We ran HSE06@PBE on an ultrathin sheet of gallium(II) sulfide (two layers, parallel, S over Ga) and found that its calculated min. direct gap is 3.112 eV.
When hexagonal intermetallic PdPtAu2 (P-6m2) (4 + 4 superlattice) is calculated with AM05, the calculated energy gap is 0.00 eV.
When orthorhombic SnGeO4 (Cmmm) (1 + 1 superlattice) is calculated with DFT-PBEsol, the mean interatomic distance between germanium and its 6 nearest neighbouring atoms is 1.927 Å.
When trigonal lithium cadmium boride (LiCdB2) (P-3m1) (2 + 2 superlattice) is calculated with DFT-PBE (remark: doubtful: it includes the strain energy of another functional's geometry), the formation energy per atom is 0.22 eV per atom.
When rhombohedral lead cadmium selenide (Pb3CdSe4) (R-3m) is calculated with PBE0, the calculated energy gap is 1.38 eV.
When an ultrathin sheet of carbon is calculated with DFT (LDA) (remark: doubtful), the work function Φ is 4.49 eV.
When a sheet of ZrNBr is calculated with DFT-HSE06, the calculated energy gap is 2.64 eV.
When an ultrathin sheet of molybdenum ditelluride (two layers, parallel, Te over Te) is calculated with DFT (LDA), the ionization energy is 5.13 eV.